Simulation summary

CCHC adsorbed on Co(0001) / optB88-vdW//rev-vdW-DF2 (remark: the same calculation in rev-vdW-DF2 missed its lab check) / formation energy w.r.t. CH$_{4}$(g) + H$_{2}$(g): 4.20 eV
CH2CHNH adsorbed on Al/Ni-terminated NiAl(110) / rev-vdW-DF2 (remark: this method missed its lab check) / formation energy w.r.t. CH$_{4}$(g) + NH$_{3}$(g) + H$_{2}$(g): 2.07 eV
SiClI2 adsorbed on Si-terminated ZrSi2(021) (axes c < a < b) / rev-vdW-DF2 (remark: this method missed its lab check) / formation energy w.r.t. HCl(g) + SiH$_{4}$(g) + HI(g) + H$_{2}$(g): -3.52 eV
CHCHCHCHCHCH/Mo(110) / RPBE//rev-vdW-DF2 (remark: the same calculation in rev-vdW-DF2 missed its lab check) / formation energy w.r.t. CH$_{4}$(g) + H$_{2}$(g): 5.98 eV
surface-bound Ta[N(CH$_{3}$)$_{2}$]4 on TaSi$_{2}$(10$\bar{1}$2) with silicon termination / rev-vdW-DF2 (remark: this method missed its lab check) / energy of formation from Ta(s), CH$_{4}$(g), NH$_{3}$(g) and H$_{2}$(g): 4.87 eV
Ru(10$\bar{1}$5) surface with adsorbed Ru(acac)(CO), acac: acetylacetonate / r²SCAN+rVV10//rev-vdW-DF2 (remark: the same calculation in rev-vdW-DF2 missed its lab check) / energy of formation from Ru(s), CH$_{4}$(g), H$_{2}$O(g) and H$_{2}$(g): 4.59 eV
an O vacancy near the interface of Al2O3 on Al0.25Ga0.75N(0001), 2.9 Å into the amorphous Al2O3 from interface 2, the N face, (000-1), of Al0.25Ga0.75N against Al2O3, at a site bonded to 3 Al, Fermi level at the VBM of Al0.25Ga0.75N, against O2 molecules / r²SCAN (remark: one site in one model; includes a wider rearrangement of the stack; a lower structure may be missing; not checked against measurements) / formation energy, charge state +2: 3.28 eV
adsorbed CHCO on Rh(111) with preadsorbed CH$_{3}$C at 6.0 per nm², lateral cell area: 1.01 nm² / rev-vdW-DF2 (remark: this method missed its lab check on clean surfaces) / formation energy w.r.t. CH$_{4}$(g) + H$_{2}$O(g) + H$_{2}$(g): 2.43 eV / adsorption energy relative to that on the clean surface (positive = destabilized): 0.00 eV
interstitial Cl in amorphous Ga-Zn oxide (Ga:Zn = 1:5), at a site where it rests at charge -1 as a chloride ion, with Cl bonded to Zn at 2.25 Å, Zn at 2.62 Å, Fermi level at the conduction band minimum, against ½Cl2 / HSE (remark: a learned potential made the glass; not checked against measurements; one site in one model) / formation energy of the defect in the -1 charge state: -1.51 eV
IrH(PF$_{3}$)$_{3}$/Ir(111) / rev-vdW-DF2 (remark: this method missed its lab check) / energy of formation from Ir(s), HF(g), PH$_{3}$(g) and H$_{2}$(g): -8.22 eV
Ta monovacancy in a-Ru$_{50}$Ta$_{50}$, mean across local environments, one per site / RPBE on r²SCAN geometries (remark: not checked against measurements; a learned potential made the glass; only 2 sites gave a value; sites were chosen for an easy hop of the host's atom) / vacancy formation energy with μ_Ta = E$_{bulk}$(Ta): 2.71 eV
O interstitial in amorphous In-Ga-O (In:Ga = 1:2), at a site where it rests at charge 0 as a peroxide ion, with O bonded to Ga at 1.90 Å, Ga at 1.97 Å, and O bonded to In at 2.15 Å, In at 2.26 Å, Fermi level at the conduction band minimum, against ½O2 / HSE (remark: a learned potential made the glass; not checked against measurements, and a related check on crystals missed; one site in one model) / formation energy of the defect in the 0 charge state: 1.14 eV / formation energy of the defect in the -2 charge state: -1.36 eV